With HSE06 hybrid DFT, we obtain for Sc2NiGa in P4/mmm a Debye temperature from elastic constants of 383.3 K. Calculations on ordered In0.25Ga0.75P0.25Sb0.75 in P3m1 with PET-MAD-S 1.6 (machine-learned potential) yield a V/N of 28.2 Å3/atom.